DFT results

Si(100)-(2×1), with one Cl on each dimer atom, etch step (*Si)2(*SiCl)Si• + BCl3(g) → (*Si)2(*SiCl)SiCl + BCl2(g) (the dangling bond taking Cl from BCl3), 1.18 nm² cell
functional: HSE06-D3(BJ)//r²SCAN+rVV10 with a CCSD(T) cluster correction
remark: not checked against measurements
ΔE$_{ads}$ before reaction (negative if bound): -0.33 eV
ΔE$_{r}$ from isolated reactants to desorbed products: 0.91 eV
final-state energy before desorption, relative to the separated reactants: 0.67 eV
product desorption energy: 0.24 eV

c-indium sesquioxide, La–vacancy complex (La$_\text{In}$–V$_\text{In}$), at the global minimum of its migration energy profile
functional: HSE06
remark: a rival form or path lies close; not checked against measurements
relaxation volume in charge state -3 with the Fermi level at the valence band maximum: 21.2 Å3
charge-state -3 relaxation volume, Fermi level pinned to the conduction band edge: 3.4 Å3

the gas-phase reaction MgEt2 + NH3 → MgEt(NH2) + C2H6
functional: PBE0-D3(BJ)
remark: not checked against measurements
heat of reaction at 298 K (ΔH, negative if exothermic): -87.0 kJ mol⁻¹
ΔS of reaction at T = 298 K and p = 1 bar: 14 J/(mol K)

amorphous InZnO_x (In/Zn = 2/1), O atom (neighbours Zn at 2.02 Å (which has 4 O), In at 2.06 Å (5 O), In at 2.16 Å (4 O), In at 2.24 Å (6 O)), defect-free quenched configuration #1
functional: r2SCAN
remark: not checked against measurements; a learned potential made the glass
O 1s binding energy shift in the initial-state approximation, relative to the O mean in the pristine film: -0.11 eV

(100)-oriented Si$_{0.5}$Ge$_{0.5}$ in the 2×1 dimer reconstruction with one chemisorbed H at every dimer atom, adsorbed product of the step Si-H* + Zr(NMe2)4 → Si-Zr(NMe2)3* + HNMe2, coverage 0.82 × 10¹⁴ cm⁻²
functional: r²SCAN on r²SCAN+rVV10 geometries
remark: one random arrangement of the alloy; the product may have lower forms
ΔE$_{vac}$ relative to the adsorbate-free surface: -0.94 eV

isolated Na⁰–Pb⁰ atom pair, ΔE = E$_{pair}$ − ΣE_atom, lowest electronic state identified
functional: scalar-relativistic r²SCAN
remark: not checked against measurements; lacks spin-orbit coupling, which matters here
interaction energy at a separation of 1.5 Å: 15.35 eV
interaction energy at a separation of 1.6 Å: 10.48 eV
interaction energy at a separation of 1.8 Å: 4.728 eV
interaction energy at a separation of 2 Å: 1.765 eV
interaction energy at a separation of 2.2 Å: 0.183 eV
interaction energy at a separation of 2.4 Å: -0.649 eV

an isolated pair of neutral Sc and Cs atoms, lowest electronic state found, relative to the separate atoms
functional: scalar-relativistic LDA
remark: not checked against measurements
interaction energy at a separation of 1.2 Å: 85.26 eV
interaction energy at a separation of 1.3 Å: 59.83 eV
interaction energy at a separation of 1.4 Å: 42.15 eV
interaction energy at a separation of 1.5 Å: 29.31 eV
interaction energy at a separation of 1.6 Å: 20.34 eV
interaction energy at a separation of 1.8 Å: 9.496 eV

SiI$_{2}$CH$_{2}$CHCH$_{2}$ on the Ni/Si-terminated NiSi(010) surface (b < a < c setting)
functional: rev-vdW-DF2
remark: this method missed its lab check
ΔE$_{f}$ [CH$_{4}$(g)/SiH$_{4}$(g)/HI(g)/H$_{2}$(g) reference]: -1.60 eV

the reaction cyclo[CCH(O)CHCHCHCH2]* + O* → cyclo[CCH(O)CHCHCHCH]* + OH* on Rh(211)
functional: harmonic transition-state theory on optB88-vdW//rev-vdW-DF2
remark: the same calculation in rev-vdW-DF2 missed its lab check on barriers
log10 of the forward rate constant in s⁻¹ at 200 °C, per site at unit coverages: -0.9
log10 of the forward rate constant in s⁻¹ at 300 °C, per site at unit coverages: 1.5
log10 of the forward rate constant in s⁻¹ at 400 °C, per site at unit coverages: 3.2
log10 of the reverse rate coefficient in s⁻¹ per surface site at 300 °C, for unit coverages of the reacting species: -2.3

amorphous In-Ga-Zn oxide (In:Ga:Zn = 2:3:1), O atom (bonded to 2 In, 1 Ga and 1 Zn; 3.21 Å from the defect) at an O vacancy holding two H (charge +2; as one H on metal and a hydroxyl; the missing O was bonded to 1 In and 2 Ga; nearest metals Ga at 2.0 Å, In at 2.0 Å, Ga at 2.5 Å, Zn at 3.5 Å and Ga at 3.5 Å)
functional: r2SCAN
remark: not checked against measurements; a learned potential made the glass; without the cell's charged background, about 0.2 eV higher per unit of positive charge; with the core hole its sign may differ
O 1s binding energy shift in the initial-state approximation, relative to the O mean in the pristine film: 0.53 eV
initial-state contribution to the O 1s binding energy shift, referenced to the same atom with no defect present: -0.02 eV

beta-silicon nitride, P-on-Si substitution, M$_{tot}$ = 1 μ_B at q = -2, M$_{tot}$ = 0 μ_B at q = -3
functional: HISS
remark: it has rearranged away from the named sites; one charge is never the lowest (negative U)
mass-weighted lattice relaxation ΔQ between the -2 and -3 charge states: 2.19 amu^½ Å
maximum ionic displacement between the -2 and -3 charge states: 0.27 Å

[In(H$_{2}$O)$_{6}$]³⁺ + C$_{2}$H$_{2}$N$_{3}$⁻ ⇌ [In(C$_{2}$H$_{3}$N$_{3}$)(OH)(H$_{2}$O)$_{4}$]²⁺ + H$_{2}$O in water, ligand, in any protonation state: 1,2,4-triazole
functional: ωB97M-V/SMD//B3LYP-D4 with no outer waters
remark: this method missed its lab check; the method's mean absolute error on like measurements is 8.1 log units
log10 of the association constant at 25 °C: 16.5
standard Gibbs free energy of reaction at 25 °C: -94.2 kJ mol⁻¹